DFT results

Calculations on C2H4 adsorbed on Si-terminated hexagonal MoSi2(10-11) with detailed balance with unit sticking on r²SCAN+rVV10//rev-vdW-DF2 (remark: the same calculation in rev-vdW-DF2 missed its lab check on binding energies) yield a log10 of the desorption rate constant in s⁻¹ at 200 °C of -0.2, a log10 of the desorption rate constant in s⁻¹ at 300 °C of 2.7 and a log10 of the desorption rate constant in s⁻¹ at 400 °C of 4.8.
With detailed balance with unit sticking on rev-vdW-DF2, we obtain for NO adsorption on Ru/Si-terminated CsCl-type RuSi(110) (remark: this method missed its lab check on binding energies) a log10 of the desorption rate constant in s⁻¹ at 200 °C of -4.7, a log10 of the desorption rate constant in s⁻¹ at 300 °C of -1.1 and a log10 of the desorption rate constant in s⁻¹ at 400 °C of 1.4.
Calculations on adsorbed BH2N(C(CH3)(NCH3))(CH3) on the (10-15) surface of ruthenium with detailed balance with unit sticking on r²SCAN+rVV10//rev-vdW-DF2 (remark: the same calculation in rev-vdW-DF2 missed its lab check on binding energies) yield a log10 of the desorption rate constant in s⁻¹ at 200 °C of -23.9, a log10 of the desorption rate constant in s⁻¹ at 300 °C of -16.2 and a log10 of the desorption rate constant in s⁻¹ at 400 °C of -10.8.
With detailed balance with unit sticking on optB88-vdW//rev-vdW-DF2, we obtain for Rh(EtCp)(cod) adsorbed on Rh(211) (cod: 1,5-cyclooctadiene) (remark: the same calculation in rev-vdW-DF2 missed its lab check on binding energies; some starts fell apart, so it may be short-lived) a log10 of the desorption rate constant in s⁻¹ at 200 °C of -15.6, a log10 of the desorption rate constant in s⁻¹ at 300 °C of -9.6 and a log10 of the desorption rate constant in s⁻¹ at 400 °C of -5.4.
Calculations on SiFI3 adspecies on the Si termination of NiSi2(111) with detailed balance with unit sticking on r²SCAN+rVV10//rev-vdW-DF2 (remark: the same calculation in rev-vdW-DF2 missed its lab check on binding energies) yield a log10 of the desorption rate constant in s⁻¹ at 200 °C of 10.9, a log10 of the desorption rate constant in s⁻¹ at 300 °C of 11.9 and a log10 of the desorption rate constant in s⁻¹ at 400 °C of 12.6.
Calculations on Al(N(CH3)2)2Cl/Al3Ta(110) (Al-terminated) with detailed balance with unit sticking on r²SCAN+rVV10//rev-vdW-DF2 (remark: the same calculation in rev-vdW-DF2 missed its lab check on binding energies) yield a log10 of the desorption rate constant in s⁻¹ at 200 °C of -14.6, a log10 of the desorption rate constant in s⁻¹ at 300 °C of -8.6 and a log10 of the desorption rate constant in s⁻¹ at 400 °C of -4.4.
With detailed balance with unit sticking on r²SCAN+rVV10//rev-vdW-DF2, we obtain for CH3CN on Mo(110) (remark: the same calculation in rev-vdW-DF2 missed its lab check on binding energies) a log10 of the desorption rate constant in s⁻¹ at 200 °C of -19.5, a log10 of the desorption rate constant in s⁻¹ at 300 °C of -13.1 and a log10 of the desorption rate constant in s⁻¹ at 400 °C of -8.6.
With detailed balance with unit sticking on r²SCAN+rVV10//rev-vdW-DF2, we obtain for SiClI3 adsorbed on the Co/Si-terminated CoSi(100) surface (remark: the same calculation in rev-vdW-DF2 missed its lab check on binding energies; an adsorbate has partly split; the slab's lower magnetic state isn't used) a log10 of the desorption rate constant in s⁻¹ at 200 °C of -14.5, a log10 of the desorption rate constant in s⁻¹ at 300 °C of -9.0 and a log10 of the desorption rate constant in s⁻¹ at 400 °C of -5.2.
Calculations on Al(C2H5)2(MeCp) adsorbed on Al/Sc-terminated Al3Sc(111) with detailed balance with unit sticking on optB88-vdW//rev-vdW-DF2 (remark: the same calculation in rev-vdW-DF2 missed its lab check on binding energies) yield a log10 of the desorption rate constant in s⁻¹ at 200 °C of 0.5, a log10 of the desorption rate constant in s⁻¹ at 300 °C of 3.7 and a log10 of the desorption rate constant in s⁻¹ at 400 °C of 5.9.
Calculations on Al(N(CH3)2)2Cp adsorbed on Al-terminated θ-CuAl2(001) with detailed balance with unit sticking on r²SCAN+rVV10//rev-vdW-DF2 (remark: the same calculation in rev-vdW-DF2 missed its lab check on binding energies) yield a log10 of the desorption rate constant in s⁻¹ at 200 °C of -8.3, a log10 of the desorption rate constant in s⁻¹ at 300 °C of -3.3 and a log10 of the desorption rate constant in s⁻¹ at 400 °C of 0.2.
Calculations on atomic I adsorbed on Si-terminated Mo3Si(110) with detailed balance with unit sticking on optB88-vdW//rev-vdW-DF2 (remark: the same calculation in rev-vdW-DF2 missed its lab check on binding energies) yield a log10 of the desorption rate constant in s⁻¹ at 200 °C of -12.9, a log10 of the desorption rate constant in s⁻¹ at 300 °C of -8.2 and a log10 of the desorption rate constant in s⁻¹ at 400 °C of -4.9.
With detailed balance with unit sticking on rev-vdW-DF2, we obtain for SiBr3N(CH3)2 adsorbed on the Si-terminated TiSi(210) surface (b < c < a) (remark: this method missed its lab check on binding energies) a log10 of the desorption rate constant in s⁻¹ at 200 °C of 7.5, a log10 of the desorption rate constant in s⁻¹ at 300 °C of 9.3 and a log10 of the desorption rate constant in s⁻¹ at 400 °C of 10.5.
Calculations on Al(CH3CH(CH2)CH3)2(acac)(ads) on NiAl(110) (Al/Ni termination) (acac: acetylacetonate) with detailed balance with unit sticking on optB88-vdW//rev-vdW-DF2 (remark: the same calculation in rev-vdW-DF2 missed its lab check on binding energies) yield a log10 of the desorption rate constant in s⁻¹ at 200 °C of 7.5, a log10 of the desorption rate constant in s⁻¹ at 300 °C of 9.9 and a log10 of the desorption rate constant in s⁻¹ at 400 °C of 11.6.
Calculations on WO2F2 adsorbed on W(110) with detailed balance with unit sticking on r²SCAN+rVV10//rev-vdW-DF2 (remark: the same calculation in rev-vdW-DF2 missed its lab check on binding energies) yield a log10 of the desorption rate constant in s⁻¹ at 200 °C of -27.9, a log10 of the desorption rate constant in s⁻¹ at 300 °C of -20.0 and a log10 of the desorption rate constant in s⁻¹ at 400 °C of -14.4.
With detailed balance with unit sticking on r²SCAN+rVV10//rev-vdW-DF2, we obtain for CH3 adsorbed on the Si-terminated HfSi(210) surface (b < c < a) (remark: the same calculation in rev-vdW-DF2 missed its lab check on binding energies) a log10 of the desorption rate constant in s⁻¹ at 200 °C of -1.8, a log10 of the desorption rate constant in s⁻¹ at 300 °C of 1.4 and a log10 of the desorption rate constant in s⁻¹ at 400 °C of 3.6.
Calculations on Ru(CO)5 adspecies on the Al termination of RuAl(100) with detailed balance with unit sticking on rev-vdW-DF2 (remark: this method missed its lab check on binding energies) yield a log10 of the desorption rate constant in s⁻¹ at 200 °C of -3.3, a log10 of the desorption rate constant in s⁻¹ at 300 °C of 0.8 and a log10 of the desorption rate constant in s⁻¹ at 400 °C of 3.6.
Calculations on WOF2 adsorbed on Si-terminated tetragonal WSi2(112) with detailed balance with unit sticking on r²SCAN+rVV10//rev-vdW-DF2 (remark: the same calculation in rev-vdW-DF2 missed its lab check on binding energies; some starts fell apart, so it may be short-lived) yield a log10 of the desorption rate constant in s⁻¹ at 200 °C of -22.5, a log10 of the desorption rate constant in s⁻¹ at 300 °C of -15.4 and a log10 of the desorption rate constant in s⁻¹ at 400 °C of -10.5.
With detailed balance with unit sticking on optB88-vdW//rev-vdW-DF2, we obtain for Al(CH3CH(CH2)CH3)Cl2 adsorbed on Al-terminated Al3Ti(110) (remark: the same calculation in rev-vdW-DF2 missed its lab check on binding energies) a log10 of the desorption rate constant in s⁻¹ at 200 °C of -2.1, a log10 of the desorption rate constant in s⁻¹ at 300 °C of 1.4 and a log10 of the desorption rate constant in s⁻¹ at 400 °C of 3.8.
Calculations on NO adsorbed at the Ni-terminated (100) face of δ-Ni2Si, with axes b < a < c with detailed balance with unit sticking on rev-vdW-DF2 (remark: this method missed its lab check on binding energies) yield a log10 of the desorption rate constant in s⁻¹ at 200 °C of -6.6, a log10 of the desorption rate constant in s⁻¹ at 300 °C of -2.7 and a log10 of the desorption rate constant in s⁻¹ at 400 °C of 0.0.
Calculations on a CH3CH(CH3)NCH2 surface species on NiSi(010) with Ni and Si in the outermost layer (axis lengths b < a < c) with detailed balance with unit sticking on r²SCAN+rVV10//rev-vdW-DF2 (remark: the same calculation in rev-vdW-DF2 missed its lab check on binding energies) yield a log10 of the desorption rate constant in s⁻¹ at 200 °C of -11.9, a log10 of the desorption rate constant in s⁻¹ at 300 °C of -6.7 and a log10 of the desorption rate constant in s⁻¹ at 400 °C of -3.0.
With detailed balance with unit sticking on r²SCAN+rVV10//rev-vdW-DF2, we obtain for C2H2 on Cu(111) (remark: the same calculation in rev-vdW-DF2 missed its lab check on binding energies) a log10 of the desorption rate constant in s⁻¹ at 200 °C of -3.1, a log10 of the desorption rate constant in s⁻¹ at 300 °C of 0.4 and a log10 of the desorption rate constant in s⁻¹ at 400 °C of 2.8.
Calculations on SiCl2(CH3)2 on Ni(111) with detailed balance with unit sticking on rev-vdW-DF2 (remark: this method missed its lab check on binding energies) yield a log10 of the desorption rate constant in s⁻¹ at 200 °C of 10.9, a log10 of the desorption rate constant in s⁻¹ at 300 °C of 11.7 and a log10 of the desorption rate constant in s⁻¹ at 400 °C of 12.3.
Calculations on CH3F adsorbed on the Al/Rh-terminated RhAl(110) surface with detailed balance with unit sticking on optB88-vdW//rev-vdW-DF2 (remark: the same calculation in rev-vdW-DF2 missed its lab check on binding energies) yield a log10 of the desorption rate constant in s⁻¹ at 200 °C of 11.8, a log10 of the desorption rate constant in s⁻¹ at 300 °C of 12.1 and a log10 of the desorption rate constant in s⁻¹ at 400 °C of 12.4.
With detailed balance with unit sticking on rev-vdW-DF2, we obtain for AlF2I adsorbed on Al/Co-terminated CoAl(110) (remark: this method missed its lab check on binding energies; a pose with a barely broken bond is lower; some starts fell apart, so it may be short-lived) a log10 of the desorption rate constant in s⁻¹ at 200 °C of -1.9, a log10 of the desorption rate constant in s⁻¹ at 300 °C of 1.5 and a log10 of the desorption rate constant in s⁻¹ at 400 °C of 3.8.